First-principles data

With PBE0-D3(BJ)/SMD//B3LYP-D4, we obtain for the aqueous cleavage of the Si-N bond of Si(OH)3-N(SiH3)2 (a cluster model of silicon nitride) by water (helped by NH4⁺) (with 3 extra explicit water molecules and 1 M etchant, via an associative route) (remark: this method missed its lab check) a free energy of the pre-reaction complex with respect to the isolated reactants at 25 °C of 15.0 kJ mol⁻¹, a free energy of TS1 (Si–O formation with H transfer) relative to the isolated reactants at 25 °C of 97.0 kJ mol⁻¹, a ΔGIM relative to the sum of the isolated reactants (adduct intermediate, T = 25 °C) of 93.3 kJ mol⁻¹ and a free energy of the product complex with respect to the isolated reactants at 25 °C of -3.5 kJ mol⁻¹.
Calculations on an In atom (bonded to 6 O; to 5 O without the defect; 3.85 Å from the defect) at an O vacancy holding one H (charge -1; as H on metal; the missing O was bonded to 2 In and 2 Zn; nearest metals In at 1.3 Å, In at 1.7 Å, In at 2.8 Å, Zn at 3.8 Å and Ga at 3.8 Å) in amorphous In-Ga-Zn oxide (In:Ga:Zn = 3:1:2) with r²SCAN (remark: such values missed their lab check, which had only other elements; a learned potential made the glass; metals trap two of the electrons, and in HSE06 such forms are almost never as stable as charge +1) yield a C_Q(¹¹⁵In) of 184 MHz and an electric field gradient asymmetry parameter of 0.81.
With r2SCAN+rVV10, we obtain for nitrogen-doped ZrO2, monoclinic P21/c polymorph, 3.12% anion-site substitution, 1.56% of O sites vacant as compensation (unstrained Zr32O61N2 supercell) a tr(ε^S)/3 (static, relative) of 19.7, a smallest eigenvalue of the static εr tensor at zero strain change of 16.6, an intermediate principal component of the static permittivity tensor (clamped) of 20.8 and a largest eigenvalue of the static dielectric tensor at fixed strain of 21.8.
Calculations on Zr on Al's site in α-Al2O3 [R-3c] (charge -1, spin 1, about C3 symmetry, nucleus: O with 4 Al at 1.86 to 2.00 Å, 3.27 Å from the atom with the most spin, mean of 3 alike) with r2SCAN on HSE06 geometries yield a ¹⁷O nuclear quadrupole coupling e²Qq/h of 2.01 MHz and a Voronoi atomic spin population ρ of 0.010 electrons.
Calculations on the gas-phase reaction Ti(NHMe)(NMe2)3 → TiH(NMe2)3 + HN=CH2 with transition-state theory on ωB97M-V//PBE0-D3(BJ) (remark: not checked against measurements) yield a log10 k_uni (s⁻¹) in the high-pressure limit at 200 °C of -10.0, a log10 k_uni (s⁻¹) in the high-pressure limit at 300 °C of -6.0 and a log10 k_uni (s⁻¹) in the high-pressure limit at 400 °C of -3.2.
With PBEsol, we obtain for Gd-doped tetragonal (P42/nmc) HfO2 with Gd on 6.25% of cation sites and compensating vacancies on 1.56% of O sites (-2% biaxial strain relative to the polar phase's (111) plane, lowest-energy orientation for this phase, one Hf30Gd2O63 SQS cell) (remark: not checked against measurements; the tetragonal cell is distorted, and is tetragonal only on average) a pseudocubic short-axis length of 5.078 Å, a middle pseudocubic lattice parameter of 5.109 Å and a largest pseudocubic lattice parameter of 5.217 Å.
With PBEsol (partly with r2SCAN force constants) + T-matrix and Boltzmann transport, we obtain for Hf incorporated on the Zn sublattice in zinc monoxide (charge state +2, free-carrier scattering neglected, defect concentration 1 × 10²⁰ cm⁻³, directionally averaged) (remark: the same calculation in r2SCAN missed its lab check on dopants that give free carriers; the defect's scattering is probably a little low; the change in the bonds probably reaches beyond the atoms calculated) a κ_lat at 300 K with the defect modeled as a pure force-constant perturbation of 30.6 W m⁻¹ K⁻¹.
With HSE06, we obtain for As incorporated on the Cd sublattice in wurtzite cadmium monosulfide [No. 186] a (0/+1) thermodynamic transition level above the valence band edge of 1.93 eV and a donor ionization energy (0/+1) of 0.30 eV.
With ωB97M-V without VV10//ωB97X-D3(BJ), we obtain for gaseous SbH2 (name: antimony dihydride) a total dipole moment of 0.27 D.
Calculations on adsorbed CHC(CF3)O on Ir(211) with rev-vdW-DF2 yield a shortest adsorbate-to-substrate C–Ir bond distance of 2.10 Å, a shortest adsorbate-to-substrate O–Ir bond distance of 2.11 Å, a C–H bond distance in the adsorbate of 1.10 Å, a longest C-C bond length in the adsorbate of 1.54 Å, a C–O bond distance in the adsorbate of 1.27 Å and a longest intra-adsorbate C-F bond length of 1.35 Å.
Calculations on the reaction Al(N(CH3)2)2* + RhF6* → Al(N(CH3)2)2F* + RhF5* on Al/Rh-terminated RhAl(110) with harmonic transition-state theory on rev-vdW-DF2 (remark: this method missed its lab check on barriers; the path may rise further; only an estimate, as no saddle converged; further bonds break past the saddle) yield a log10 of the site-normalized backward rate constant in s⁻¹ at unit coverages, 300 °C of -23.6.
Calculations on the reaction AsH3(g) → AsH2* + H* (dissociative adsorption) at the two atoms of one dimer (bare Si and bare Si) on clean Si(001)-2×1, with one P atom just under the site (2.36 nm² cell) with rev-vdW-DF2//r2SCAN+rVV10 (remark: r2SCAN+rVV10 missed its lab check on barriers; a lower path may exist) yield an apparent barrier referenced to separated reactants of -0.26 eV and a reverse barrier of 2.04 eV.